First-principles data

[r2SCAN+U+rVV10] monoclinic NH4VO(PO4)·H2O (space group P21): electron effective mass along b = 18 mₑ, electron m* at 3° relative to the a axis = 28 mₑ